Computed values

compound	space group	theory	result
trigonal Lu2O2S (lutetium oxysulfide)	P-3m1, no. 164	the Bethe-Salpeter equation (on r²SCAN's bands)	BSE binding energy of the lowest singlet exciton 0.233 eV; E(first non-dark singlet) − E(S1) 0.000 meV
HgHSO4	P-1	the Bethe-Salpeter equation (on r²SCAN's bands)	BSE binding energy of the lowest singlet exciton 1.084 eV; energy of the first bright exciton relative to the lowest singlet exciton 0.000 meV; E(first non-dark singlet) − E(S1) 0.000 meV; total oscillator strength f_tot of the first bright exciton 3.78 per nm³; oscillator strength of the first bright exciton along its strongest polarization direction 11.3 per nm³; ΔEST 974.1 meV
dolomite-type barium titanium borate	R-3, no. 148	the Bethe-Salpeter equation (on r²SCAN's bands)	BSE binding energy of the lowest singlet exciton 1.200 eV; energy of the first bright exciton relative to the lowest singlet exciton 414 meV; total oscillator strength f_tot of the first bright exciton 0.27 per nm³; oscillator strength of the first bright exciton along its strongest polarization direction 0.4 per nm³; ΔEST 63.1 meV
monoclinic Na2CeO3 (sodium cerate)	C2/m, no. 12	the Bethe-Salpeter equation (on r²SCAN's bands)	BSE binding energy of the lowest singlet exciton 1.466 eV; energy of the first bright exciton relative to the lowest singlet exciton 474 meV; total oscillator strength f_tot of the first bright exciton 0.17 per nm³; oscillator strength of the first bright exciton along its strongest polarization direction 0.5 per nm³; ΔEST 251.4 meV
BaAg2O2	I41/amd	the Bethe-Salpeter equation (on r²SCAN's bands)	BSE binding energy of the lowest singlet exciton 0.238 eV
orthorhombic Hg2BOF3	Pnma, no. 62	the Bethe-Salpeter equation (on r²SCAN's bands)	BSE binding energy of the lowest singlet exciton 0.746 eV
NaWO3F	P21	the Bethe-Salpeter equation (on r²SCAN's bands)	BSE binding energy of the lowest singlet exciton 0.935 eV; energy of the first bright exciton relative to the lowest singlet exciton 516 meV; E(first non-dark singlet) − E(S1) 0.000 meV; total oscillator strength f_tot of the first bright exciton 0.47 per nm³; oscillator strength of the first bright exciton along its strongest polarization direction 1.4 per nm³; ΔEST 203.6 meV
Na2BaO2	P-3m1	the Bethe-Salpeter equation (on r²SCAN's bands)	BSE binding energy of the lowest singlet exciton 0.543 eV; energy of the first bright exciton relative to the lowest singlet exciton 0.000 meV; E(first non-dark singlet) − E(S1) 0.000 meV; total oscillator strength f_tot of the first bright exciton 4.26 per nm³; oscillator strength of the first bright exciton along its strongest polarization direction 6.4 per nm³
tetragonal KNa2BP2	I4/mmm, no. 139	the Bethe-Salpeter equation (on r²SCAN's bands)	BSE binding energy of the lowest singlet exciton 0.754 eV; energy of the first bright exciton relative to the lowest singlet exciton 624 meV; E(first non-dark singlet) − E(S1) 590 meV; ΔEST 296.6 meV
monoclinic K2In2Al3F13	P2/m, no. 10	the Bethe-Salpeter equation (on r²SCAN's bands)	BSE binding energy of the lowest singlet exciton 1.661 eV; energy of the first bright exciton relative to the lowest singlet exciton 3 meV; E(first non-dark singlet) − E(S1) 3 meV; total oscillator strength f_tot of the first bright exciton 3.66 per nm³; oscillator strength of the first bright exciton along its strongest polarization direction 11.0 per nm³; ΔEST 857.9 meV
tetragonal RbTlCl2	P4/mmm, no. 123	the Bethe-Salpeter equation (on r²SCAN's bands)	BSE binding energy of the lowest singlet exciton 0.415 eV; energy of the first bright exciton relative to the lowest singlet exciton 0.000 meV; total oscillator strength f_tot of the first bright exciton 1.53 per nm³; oscillator strength of the first bright exciton along its strongest polarization direction 2.3 per nm³
tetragonal ordered Ge0.5Si0.5S2	P-42c, no. 112	the Bethe-Salpeter equation (on r²SCAN's bands)	BSE binding energy of the lowest singlet exciton 0.180 eV; ΔEST 20.8 meV